DFT results

1. MgMoN2 in P63/mmc, +0.5% uniaxial strain along [11-20]: PBEsol0 calculated E_gap 2.05 eV
2. C4H4GaI3N2 in P-1, no. 2, under biaxial strain of +1.6% in the (001) plane: DFT (LDA) calculated E_gap 2.11 eV
3. In2BiS4 in Imma, no. 74, +3% [010] uniaxial strain: MS-PBEl calculated E_gap 0.00 eV
4. SrMg5Bi4 in P-3m1, no. 164: mTASK calculated E_gap 1.79 eV
5. TiHfCr in Imma, no. 74: DFT (LDA) calculated E_gap 0.00 eV
6. Ni2Cu2Al3 in I4mm, no. 107, under biaxial strain of -1.2% in the (001) plane: DFT (r2SCAN) calculated E_gap 0.00 eV
7. Ba2Pt2Pd2Sb3 in I-4m2: HSE12s calculated E_gap 0.00 eV
8. MgZnHg4S6 in Cm, no. 8: HLE16 calculated E_gap 1.57 eV